Computed values

Zn on Si's site near the interface of amorphous SiO2 on amorphous InGaZnO4, 1.0 Å into the amorphous SiO2 from interface 1, at a site bonded to 4 O / TASK (remark: one site in one model; a metastable level in HSE06; not converged with the cell's size; the same calculation in HSE06 missed its lab check) / transition level above valence band of amorphous InGaZnO4 (-1/-2) 0.30 eV